DFT results

alpha-quartz O2Si, iridium dopant on a silicon site, charge 0, spin 3/2, about C1 symmetry, nucleus: O with 2 Si at 1.61 Å, 3.57 Å from the atom with the most spin; HSE06; smallest-magnitude principal value of the ¹⁷O hyperfine tensor -1.27 MHz; ¹⁷O HFC principal value Aii (second largest in magnitude) -1.43 MHz; ¹⁷O HFC principal value Aii (greatest in magnitude) -2.53 MHz; core-polarization contribution to the ¹⁷O isotropic hyperfine coupling constant 0.17 MHz
alpha-Al2O3 (space group R-3c), indium dopant on an aluminum site, charge +1, spin 1/2, about C1 symmetry, nucleus: O with 4 Al at 1.89 to 2.10 Å, 2.39 Å from the atom with the most spin; HSE06; smallest-magnitude principal value of the ¹⁷O hyperfine tensor 19.3 MHz; ¹⁷O HFC principal value Aii (second largest in magnitude) 19.5 MHz; ¹⁷O HFC principal value Aii (greatest in magnitude) -154 MHz; core-polarization contribution to the ¹⁷O isotropic hyperfine coupling constant 48.8 MHz
monoclinic HfO2 (space group P21/c), manganese dopant on a hafnium site, charge +2, spin 5/2, about C1 symmetry, nucleus: O with 1 Mn at 1.88 Å and 3 Hf at 2.18 to 2.31 Å, 1.88 Å from the atom with the most spin; HSE06; smallest-magnitude principal value of the ¹⁷O hyperfine tensor -0.78 MHz; ¹⁷O HFC principal value Aii (second largest in magnitude) -0.91 MHz; ¹⁷O HFC principal value Aii (greatest in magnitude) 7.19 MHz; core-polarization contribution to the ¹⁷O isotropic hyperfine coupling constant -0.93 MHz
InGaZnO4 (space group P2/m), Sn on In's site next to Zn on Ga's site, Ga and Zn ordered in rows, charge +1, spin 1/2, on the In site with 6 O at a mean 2.19 Å, about Cs symmetry, nucleus: O with 1 Zn at 2.00 Å and 3 In at 2.16 to 2.17 Å, 2.89 Å from the atom with the most spin, mean of 2 alike; HSE06; smallest-magnitude principal value of the ¹⁷O hyperfine tensor 1.89 MHz; ¹⁷O HFC principal value Aii (second largest in magnitude) 2.07 MHz; ¹⁷O HFC principal value Aii (greatest in magnitude) -12.9 MHz; core-polarization contribution to the ¹⁷O isotropic hyperfine coupling constant 4.01 MHz